Crystal  System  Functional  Remark  Infrared intensity I⊥ (per cell, field perpendicular to the surface plane) [km/mol]
α-cristobalite SiO2(101) with 4.9 single silanols per nm²  band of the O-H stretch of weakly hydrogen-bonded OH bonded to Si (the higher in wavenumber of 2 such; 2 modes per cell) at the reacting site before the step O-H* + Ru(EtCp)(dmpd) → O-Ru(dmpd)* + EtCpH (dmpd = 2,4-dimethylpentadienyl), 1.6 nm² cell  rev-vdW-DF2  not checked against measurements  6.0